{"compound": "cubic Co1 Ge1 Sn1", "space_group": "#216", "method": "LDA", "mean atomic volume [Å³ per atom]": 16.5}
{"compound": "trigonal Ge3 N4", "space_group": "#159", "method": "r²SCAN+D3(BJ)", "mean atomic volume [Å³ per atom]": 12.3}
{"compound": "triclinic ordered Cd0.5Zn0.5SiSb0.5P1.5", "space_group": "#1", "system": "at 8 gigapascals", "method": "HSE06", "mean atomic volume [Å³ per atom]": 20.2}
{"compound": "Cs2SrZn2Se3S", "space_group": "Cm", "method": "r2SCAN", "mean atomic volume [Å³ per atom]": 30.7}